* Pd6Ag2B (space group Fm-3m), (111) surface, 18.5 Å film: DFT (r2SCAN) surface energy σ 1.29 J/m2
* Rh4Al (space group I4/m), (110) surface, 12.6 Å film: DFT (r2SCAN) surface energy σ 2.64 J/m2
* La₃NTeSe (space group P2₁/m, monoclinic), (010) facet, d_slab = 8.4 Å: PET-OMAD-S (machine-learned potential) surface energy σ 0.73 J/m2
* ZrNiGe half-Heusler, (110) facet, d_slab = 8.2 Å: MACE-MPA-0 (machine-learned potential) surface energy σ 1.85 J/m2
* anti-ThCr2Si2-type Gd₂BiO₂, (100) facet, d_slab = 3.9 Å: hybrid DFT (HSE06) (remark: doubtful: it includes the strain energy of another functional's geometry) surface energy σ 0.89 J/m2
* Sr2MgSn (space group Fm-3m), (110) surface, 11.3 Å film: TM (remark: doubtful: it includes the strain energy of another functional's geometry) surface energy σ 0.63 J/m2
* MoCoNi2 (space group I4/mmm), (100) surface, 8.7 Å film: hybrid DFT (HSE06) (remark: doubtful: it includes the strain energy of another functional's geometry) surface energy σ 2.90 J/m2
* Ca₂ScO₃ (space group Immm, orthorhombic), (001) facet, d_slab = 14.8 Å: MACE-MPA-0 (machine-learned potential) surface energy σ 0.53 J/m2
* TaRuCoZn (space group F-43m), (110) surface, 4.2 Å film: DFT (r2SCAN) surface energy σ 2.49 J/m2
* InGa₃AlP₅ (space group Cm, monoclinic), (010) facet, d_slab = 5.9 Å: HSE12 (remark: doubtful: it includes the strain energy of another functional's geometry) surface energy σ 0.90 J/m2
* Hf₂TiC₂ (space group C2/m, monoclinic), (100) facet, d_slab = 9.5 Å: DFT (PBEsol) surface energy σ 2.82 J/m2
* Ca4PtAu (space group C2/c), (001) surface, 8.2 Å film: DFT (PBEsol) surface energy σ 0.75 J/m2
* MgZn4Se5 (space group I-4), (100) surface, 9.0 Å film: PET-OMat-S (machine-learned potential) surface energy σ 0.62 J/m2
* SmRu₂Si₂ (space group I4/mmm, tetragonal), (100) facet, d_slab = 4.2 Å: DFT (PBEsol) surface energy σ 2.18 J/m2
* Nb₂VAu₂ (space group I4/mmm, tetragonal), (001) facet, d_slab = 7.6 Å: PET-OMAD-S (machine-learned potential) surface energy σ 1.47 J/m2
* Cd₄HgSeTe₄ (space group Cm, monoclinic), (010) facet, d_slab = 6.8 Å: PET-MAD-S 1.6 (machine-learned potential) surface energy σ 0.29 J/m2
* CaRuIrSi₂ (space group I4̄m2, tetragonal), (100) facet, d_slab = 4.1 Å: PET-OMat-S (machine-learned potential) surface energy σ 1.84 J/m2
* Sc₃As₂S (space group Immm, orthorhombic), (010) facet, d_slab = 8.0 Å: SevenNet-l3i5 (machine-learned potential) surface energy σ 0.54 J/m2
* CuGeNO (space group Pmc2₁, orthorhombic), (110) facet, d_slab = 8.4 Å: PBEsol+D3(BJ) (remark: doubtful: it includes the strain energy of another functional's geometry) surface energy σ 1.56 J/m2
* MgCd₃S₃Se (space group Cm, monoclinic), (010) facet, d_slab = 4.1 Å: DFT (PBEsol) surface energy σ 0.38 J/m2
* InGa₄AsSb₄ (space group Cm, monoclinic), (010) facet, d_slab = 4.3 Å: DFT (r2SCAN) surface energy σ 0.42 J/m2
* Ta₅Au (space group Cmmm, orthorhombic), (100) facet, d_slab = 6.9 Å: DFT (r2SCAN) surface energy σ 2.77 J/m2
* GdPdIn (space group P6̄2m, hexagonal), (101̄0) facet, d_slab = 19.7 Å: SevenNet-l3i5 (machine-learned potential) surface energy σ 0.88 J/m2
* Pd5Ni (space group R32), (10-10) surface, 6.7 Å film: GAM (remark: doubtful: it includes the strain energy of another functional's geometry) surface energy σ 1.36 J/m2
* Ta3Nb2Fe (space group Cmmm), (010) surface, 13.5 Å film: hybrid DFT (HSE06) (remark: doubtful: it includes the strain energy of another functional's geometry) surface energy σ 2.49 J/m2
* MoPt3Cu2 (space group P4/mmm), (101) surface, 8.0 Å film: optB88-vdW (remark: doubtful: it includes the strain energy of another functional's geometry) surface energy σ 2.30 J/m2
* Ni₃Ga₂Al (space group P4/mmm, tetragonal), (110) facet, d_slab = 4.0 Å: hybrid DFT (HSE06) (remark: doubtful: it includes the strain energy of another functional's geometry) surface energy σ 1.47 J/m2
* PtSbAs (space group P2₁3, cubic), (001) facet, d_slab = 6.2 Å: DFT (r2SCAN) surface energy σ 0.89 J/m2
* ZrTa₅Mo₆ (space group Immm, orthorhombic), (001) facet, d_slab = 6.8 Å: BLYP (remark: doubtful: it includes the strain energy of another functional's geometry) surface energy σ 2.23 J/m2
* NiCuAl2 (space group Fm-3m), (110) surface, 8.2 Å film: vdW-DF2 (remark: doubtful: it includes the strain energy of another functional's geometry) surface energy σ 0.75 J/m2
* Pd₅Au (space group Cmmm, orthorhombic), (100) facet, d_slab = 7.8 Å: DFT (PBEsol) surface energy σ 1.83 J/m2
* Ti₂NbAl₅ (space group I4/mmm, tetragonal), (100) facet, d_slab = 5.9 Å: DFT (PBEsol) surface energy σ 1.89 J/m2